At the optB88-vdW//rev-vdW-DF2 level, RhCl(PF₃)₂* → RhCl(PF₃)* + PF₃* on CO-precovered Rh(211) (7.3 CO/nm²) (1.78 nm² cell) (remark: the same calculation in rev-vdW-DF2 missed its lab check on clean surfaces' barriers; it may split as it lands) shows an activation energy from the adsorbed reactant of 0.14 eV. According to rev-vdW-DF2, HCHO* dissociation to CH₂* + O* on CH₂CHCH₂/Ru(0001) with 2.9 CH₂CHCH₂ species/nm² (1.02 nm² cell) (remark: this method missed its lab check on clean surfaces' barriers) has an activation energy from the adsorbed reactant of 0.93 eV, a transition-state energy relative to the separately adsorbed products of 1.93 eV and a change in transition-state energy from the clean surface, with both energies relative to the gas of 0.00 eV. According to RPBE//rev-vdW-DF2, the reaction HCOOH* → CHOH* + O* on Mo(110) precovered with 1.7 C6H6 per nm² (1.75 nm² cell) (remark: the barrier may be too high, as the path starts above the reactants' lowest state) has an activation energy from the adsorbed reactant of 0.38 eV and a transition-state energy relative to the separately adsorbed products of 1.46 eV. According to r²SCAN+rVV10//rev-vdW-DF2, BF* → B* + F* on Ir(100) (remark: the same calculation in rev-vdW-DF2 missed its lab check) has an activation energy from the adsorbed reactant of 1.99 eV.